r²SCAN predicts that Ti5S8 (C2/m) has a volume of 18.1 Å³ per atom.
r²SCAN gives orthorhombic BaZn2O3 (Immm, No. 71) a shear modulus of 56 GPa and an E of 146 GPa.
r²SCAN predicts that monoclinic Ni3FeS4 (C2/m, No. 12) has a max. atomic moment of 3.22 μ_B, a magnetisation μ0M of 0.20 T and an energy gain of the FM state over the most stable alternative spin configuration of -122 meV per magnetic atom.
r2SCAN+U gives rhombohedral ScTiO3 (R-3, No. 148) a total magnetic moment per atom of 0.00 μB per atom.
r²SCAN gives orthorhombic KGeON (Pca2_1, No. 29) a compression modulus of 82 GPa.
HSE gives tetragonal CaAg2Cd9 (I4_1/amd, No. 141) a calculated Eg of 0.00 eV.
r2SCAN+DMFT at 600 K with a fixed double counting gives orthorhombic Mn8Ge (Fmmm, No. 69) a spectral weight on magnetic ions normalised to the total at the poorer edge of the DMFT energy gap, assigned 0 if there is no gap or a broad band sets it of 0.00 % and an average long-lived magnetic moment of the Mn atoms from DMFT of 3.12 μ_B.
r2SCAN+U predicts that Fe2TiO5 (Cmcm) (remark: not an altermagnet) has a transport spin polarization for the optimal current direction of 0.00 %, a max. AM spin splitting of 0.00 eV and an average altermagnetic (AM) splitting of opposite-spin bands of 0.000 eV.